With ωB97M-V//ωB97X-D3(BJ), we obtain for the breakup of the free negative ion ZrCl2(NH2)⁻ into ZrCl(NH2)⁻ and Cl fragments (remark: not checked against measurements) a dissociation energy at 0 K of 5.35 eV.
Calculations on the gas-phase dissociation SnCl(OMe)⁻ → Sn(OMe) + Cl⁻ with ωB97M-V//ωB97X-D3(BJ) (remark: not checked against measurements) yield a dissociation energy at 0 K of 1.68 eV.
Calculations on the gas-phase dissociation TaH3⁻ → TaH2⁻ + H with ωB97M-V//ωB97X-D3(BJ) (remark: not checked against measurements; a ground state's spin is unsure) yield a dissociation energy at 0 K of 3.14 eV.
With ωB97M-V//ωB97X-D3(BJ), we obtain for the gas-phase dissociation Ti(vinyl)Cl3⁺ (rearranged) → TiCl3 + C2H3⁺ (remark: not checked against measurements; unsure, as CCSD(T) disagrees) a dissociation energy at 0 K of 2.08 eV.
With ωB97M-V//ωB97X-D3(BJ), we obtain for the gas-phase dissociation IrCp(C2Me2)(CO)⁻ (rearranged) → IrCp(C2Me2)⁻ + CO (C2Me2: 2-butyne) (remark: not checked against measurements; far from the other functionals) a dissociation energy at 0 K of 1.10 eV.
Calculations on the gas-phase dissociation BH2(tBu)⁺ (rearranged) → BH2⁺ + tBu with ωB97M-V//ωB97X-D3(BJ) (remark: not checked against measurements) yield a dissociation energy at 0 K of 3.17 eV.
Calculations on the gas-phase dissociation Co(SiH3)(CO)2⁺ (rearranged) → Co(CO)2 + SiH3⁺ with ωB97M-V//ωB97X-D3(BJ) (remark: not checked against measurements; the double hybrid and the other functionals disagree) yield a dissociation energy at 0 K of 2.94 eV.
Calculations on loss of neutral CO from FeBr(CO)3⁻ to form FeBr(CO)2⁻ in the gas phase with ωB97M-V//ωB97X-D3(BJ) (remark: not checked against measurements; the double hybrid and the other functionals disagree; spin-contaminated) yield a dissociation energy at 0 K of 1.21 eV.
Calculations on the gas-phase dissociation RuMeF3⁺ (rearranged) → RuMeF2⁺ + F with ωB97M-V//ωB97X-D3(BJ) (remark: not checked against measurements; a ground state's spin is unsure; spin-contaminated; lacks the spin-orbit correction) yield a dissociation energy at 0 K of 3.27 eV.
Calculations on H3PO4⁺ → PO(OH)2⁺ + OH (gas phase) (parent molecule: phosphoric acid) with ωB97M-V//ωB97X-D3(BJ) (remark: not checked against measurements) yield a dissociation energy at 0 K of 2.73 eV.
Calculations on the gas-phase dissociation OsH2⁺ → OsH + H⁺ with ωB97M-V//ωB97X-D3(BJ) (remark: not checked against measurements) yield a dissociation energy at 0 K of 7.84 eV.
With ωB97M-V//ωB97X-D3(BJ), we obtain for gas-phase O atom loss from MnO⁺ to form Mn⁺ (remark: not checked against measurements; spin-contaminated) a dissociation energy at 0 K of 2.57 eV.
Calculations on the gas-phase dissociation iPrOH⁺ → iPr⁺ + OH (parent molecule: isopropanol) with ωB97M-V//ωB97X-D3(BJ) (remark: not checked against measurements) yield a dissociation energy at 0 K of 1.41 eV.
With ωB97M-V//ωB97X-D3(BJ), we obtain for the cleavage of an isolated In(NCO)⁺ ion into NCO⁺ and a neutral indium atom (remark: not checked against measurements) a dissociation energy at 0 K of 6.50 eV.
With ωB97M-V//ωB97X-D3(BJ), we obtain for loss of neutral OH from SnF(OH)3⁻ to form SnF(OH)2⁻ in the gas phase (remark: not checked against measurements) a dissociation energy at 0 K of 1.73 eV.
Calculations on GeCl2(OH)⁺ → GeCl2⁺ + OH (gas phase) with ωB97M-V//ωB97X-D3(BJ) (remark: not checked against measurements) yield a dissociation energy at 0 K of 4.02 eV.
With ωB97M-V//ωB97X-D3(BJ), we obtain for the gas-phase dissociation GaH(NMe2)2⁻ → Ga(NMe2)2⁻ + H (remark: not checked against measurements; the ion is at best metastable) a dissociation energy at 0 K of 1.78 eV.
Calculations on the gas-phase dissociation SiMe2(NHMe)⁺ → SiMe2 + NHMe⁺ (rearranged) with ωB97M-V//ωB97X-D3(BJ) (remark: not checked against measurements) yield a dissociation energy at 0 K of 3.58 eV.
Calculations on the SbCl2⁺ + Br dissociation pathway of isolated SbCl2Br⁺ with ωB97M-V//ωB97X-D3(BJ) (remark: not checked against measurements) yield a dissociation energy at 0 K of 0.94 eV.
Calculations on Hf(SiH3)Cl3⁺ → HfCl3⁺ + SiH3 (gas phase) with ωB97M-V//ωB97X-D3(BJ) (remark: not checked against measurements) yield a dissociation energy at 0 K of 1.39 eV.
Calculations on the gas-phase dissociation PhCF3⁺ → C7H5F2⁺ (SMILES F[C](F)c1ccccc1) + F (parent molecule: trifluoromethylbenzene) with ωB97M-V//ωB97X-D3(BJ) (remark: not checked against measurements) yield a dissociation energy at 0 K of 2.44 eV.
With ωB97M-V//ωB97X-D3(BJ), we obtain for O⁻ formation from gas-phase PO2Cl⁻ by neutral loss of POCl (remark: not checked against measurements) a dissociation energy at 0 K of 5.41 eV.
Calculations on the gas-phase dissociation GeH2(NCMe)⁺ → GeH2 + MeCN⁺ (NCMe: acetonitrile) with ωB97M-V//ωB97X-D3(BJ) (remark: not checked against measurements) yield a dissociation energy at 0 K of 5.40 eV.
Calculations on the gas-phase dissociation Nb(SH)3⁻ (rearranged) → Nb(SH)2⁻ + SH with ωB97M-V//ωB97X-D3(BJ) (remark: not checked against measurements; a ground state's spin is unsure) yield a dissociation energy at 0 K of 5.19 eV.
With ωB97M-V//ωB97X-D3(BJ), we obtain for the gas-phase dissociation RuCpCl⁻ → RuCp + Cl⁻ (remark: not checked against measurements; a ground state's spin is unsure) a dissociation energy at 0 K of 2.13 eV.
Calculations on the gas-phase dissociation GaMe3⁺ → GaMe2⁺ + CH3 with ωB97M-V//ωB97X-D3(BJ) (remark: not checked against measurements) yield a dissociation energy at 0 K of 0.54 eV.
With ωB97M-V//ωB97X-D3(BJ), we obtain for the breakup of the free negative ion ReO3⁻ into ReO2⁻ and O fragments (remark: not checked against measurements) a dissociation energy at 0 K of 7.38 eV.
Calculations on the gas-phase dissociation YI2⁻ → YI⁻ + I with ωB97M-V//ωB97X-D3(BJ) (remark: not checked against measurements; includes a large, rough spin-orbit shift) yield a dissociation energy at 0 K of 4.50 eV.
With ωB97M-V//ωB97X-D3(BJ), we obtain for the gas-phase dissociation MoI4⁻ → MoI3 + I⁻ (remark: not checked against measurements) a dissociation energy at 0 K of 2.39 eV.
With ωB97M-V//ωB97X-D3(BJ), we obtain for the breakup of the free negative ion ReI4⁻ into ReI3⁻ and I fragments (remark: not checked against measurements) a dissociation energy at 0 K of 2.56 eV.
With ωB97M-V//ωB97X-D3(BJ), we obtain for O⁻ formation from gas-phase YOCl⁻ by neutral loss of YCl (remark: not checked against measurements) a dissociation energy at 0 K of 6.30 eV.
Calculations on the gas-phase dissociation Ta(NtBu)(NMe2)2⁺ → Ta(NMe2)2⁺ + NtBu with ωB97M-V//ωB97X-D3(BJ) (remark: not checked against measurements; a ground state's spin is unsure; spin-contaminated) yield a dissociation energy at 0 K of 5.65 eV.